DFT (r2SCAN) gives orthorhombic BaZnGa(010) surface (space group #62) (9.7 Å film) a WF of 2.38 eV.
DFT (r2SCAN) predicts that orthorhombic LuCoH<sub>3</sub>(100) surface (space group #63) (5.3 Å film) has a WF of 2.98 eV.
optPBE-vdW predicts that a (001) film of CoPt (about 7 Å thick, with Pd for the outermost Pt) has a WF of 5.23 eV.
DFT-LDA predicts that a (100) film of FePd<sub>2</sub>Cu (about 8 Å thick ({110} on the underlying tetragonal axes), with Ni for the outermost Cu) has a WF of 4.89 eV.
SOGGA predicts that cubic Ti<sub>3</sub>Ga<sub>2</sub>N(001) surface (space group #213) (10.2 Å film) has a WF of 3.74 eV.
DFT (PBEsol) gives tetragonal Ba<sub>2</sub>As(100) surface (space group #139) (12.3 Å film) a WF of 2.34 eV.
DFT (PBEsol) gives tetragonal MnAl<sub>4</sub>(110) surface (space group #87) (8.8 Å film) a WF of 4.13 eV.
vdW-DF2 predicts that the (11-20) surface of Nb2Ru (space group P-3m1) (9.0 Å film) has a WF of 4.18 eV.
MS-PBEl predicts that a (110) film of ZrAu<sub>2</sub>Ga (about 9 Å thick, with Ag for the outermost Au) has a WF of 4.24 eV.
DFT (PBEsol) predicts that scheelite-type ErVO<sub>4</sub>(001) surface (8.3 Å film) (remark: doubtful: the run may have ended in a false, metastable or unconverged electronic or spin state) has a WF of 6.56 eV.
DFT (r2SCAN) predicts that the (001) surface of LaIrIn4 (space group Pmma) (7.4 Å film) has a WF of 3.47 eV.
DFT (PBEsol) predicts that tetragonal LaRhPdSbAs(100) surface (space group #129) (13.4 Å film) has a WF of 4.16 eV.
HSEsol predicts that tetragonal LaRh<sub>4</sub>Sn<sub>6</sub>(001) surface (space group #121) (14.4 Å film) has a WF of 4.76 eV.
hybrid DFT (HSE06) gives the (110) surface of MgLa2N2 (space group I4/mmm) (10.6 Å film) a WF of 2.21 eV.
SG4 predicts that a (100) film of CaCu<sub>9</sub>Cd<sub>2</sub> (about 8 Å thick, with Hg for the outermost Cd) has a WF of 4.39 eV.
DFT (r2SCAN) predicts that orthorhombic LaCo<sub>2</sub>AsN(100) surface (space group #63) (5.6 Å film) has a WF of 3.72 eV.
DFT-LDA gives tetragonal LaTa<sub>2</sub>Fe<sub>3</sub>(101) surface (space group #123) (11.6 Å film) a WF of 3.84 eV.
DFT-LDA predicts that tetragonal Mn<sub>2</sub>AgAl<sub>3</sub>(101) surface (space group #123) (10.7 Å film) has a WF of 4.10 eV.
DFT (PBEsol) gives the (100) surface of SrPdSb (space group I41md) (4.5 Å film) a WF of 3.14 eV.
DFT (PBEsol) gives tetragonal CaMnFeSi<sub>2</sub>(100) surface (space group #119) (3.8 Å film) a WF of 3.72 eV.
r²SCAN+rVV10 gives the (110) surface of Sc5PdNi4 (space group P4/mmm) (6.7 Å film) a WF of 3.73 eV.
hybrid DFT (HSE06) predicts that tetragonal Co<sub>2</sub>WSi<sub>2</sub>(100) surface (space group #139) (7.0 Å film) has a WF of 5.11 eV.
DFT (r2SCAN) gives orthorhombic Ni<sub>3</sub>Cu<sub>2</sub>Al<sub>5</sub>(100) surface (space group #65) (6.1 Å film) a WF of 4.75 eV.
DFT-LDA predicts that cubic La<sub>2</sub>NiGa<sub>6</sub>(110) surface (space group #225) (9.4 Å film) has a WF of 4.07 eV.
DFT (PBEsol) gives tetragonal YPdBi<sub>2</sub>(100) surface (space group #129) (6.9 Å film) a WF of 4.09 eV.
hybrid DFT (HSE06) predicts that monoclinic ordered In<sub>0.6</sub>Al<sub>0.4</sub>P(100) surface (space group #12) (16.2 Å film) (remark: doubtful) has a WF of 4.95 eV.
DFT (r2SCAN) gives orthorhombic CaAg<sub>2</sub>Ga(100) surface (space group #62) (3.9 Å film) a WF of 2.81 eV.
SCAN+rVV10 gives the (010) surface of ZrIr6Al5 (space group Cmmm) (12.5 Å film) a WF of 5.25 eV.
DFT (r2SCAN) predicts that rhombohedral Ba<sub>2</sub>BiI(10-10) surface (space group #166) (13.1 Å film) has a WF of 3.10 eV.
r²SCAN+rVV10 predicts that a sheet of rhombohedral V<sub>3</sub>CrSe<sub>8</sub> (space group #166) (2 layers) has a WF of 5.59 eV.
optB86b-vdW predicts that tetragonal Zr<sub>2</sub>Rh<sub>2</sub>Au(100) surface (space group #127) (7.3 Å film) (remark: doubtful: the cells may differ in a second way, such as a distortion that only some of them made, so their differences needn't come from the stated change) has a WF of 4.07 eV.
DFT (r2SCAN) gives monoclinic Y<sub>2</sub>Ta<sub>2</sub>C<sub>3</sub>(001) surface (space group #12) (10.9 Å film) a WF of 3.92 eV.